Formula	Symmetry	Case	Theory	Remark	Result
bare GaAs(110) surface	-	surface As atom (bonded to Ga, and to F and Cl of the adsorbate; 2.0 Å above the adsorbate-free surface's top heavy atom) beside reacted ClF3 (split into Cl (on As), F (on As) and 2 × F (on Ga)), coverage 0.74 per nm²	r2SCAN on r2SCAN+rVV10 geometries	other products may be lower	Bader charge of As (ground state) 1.01 e; Bader charge of As (with the core hole, counting its charge) 0.96 e
zinc-blende AlAs	F-43m	O on As's site next to interstitial H, charge 0, atom: As with 4 Al at 2.47 to 2.50 Å, 3.8 Å from the defect	r2SCAN	-	Bader charge of As (ground state) -1.98 e; change in the Bader charge of As (from the perfect crystal) 0.01 e